Compound & System & Method & Remark & Guest harm. vib. freq. (highest, glass fixed) [cm-1] & 2nd highest harmonic normal-mode frequency of the gas species with the glass network fixed [cm-1] \\
\hline
LaAlO$_{3}$ (amorphous) & one He atom, at one cell's bottleneck, in a ring of 2 Al, 2 La and 4 O atoms, centred 1.2 Å from the nearest atom of the undisturbed glass, closest contact He to O 2.18 Å, at the transition state & r²SCAN+rVV10 & a learned potential made the glass; bonds of the glass change & 680 & 350 \\